Computed values

formula	space group	functional	remark	highest phonon wavenumber at q = 0 (without LO–TO splitting) [cm-1]
Zn5HgS6	P1	Stillinger-Weber (force field)	doubtful: it relaxed to a cell whose proportions differ from the given one's by over 8%; without LO-TO splitting	497
VCr7	P4/mmm	HSE06	without LO-TO splitting	386
RbMgCrF6	P312	PET-OMat-S (machine-learned potential)	without LO-TO splitting	523
TaPt2Ni	I-4m2	PBEsol	without LO-TO splitting	203
PdAuAg2In6	P2	MACE-MPA-0 (machine-learned potential)	without LO-TO splitting	148
CsKSb3	Fmmm	PET-MAD-S 1.6 (machine-learned potential)	without LO-TO splitting	185
IrRuNi4Al6	I4mm	PET-OMat-S (machine-learned potential)	without LO-TO splitting	378
ordered Na0.5Li0.5NbS2	P-3m1	PET-OMAD-S (machine-learned potential)	without LO-TO splitting	398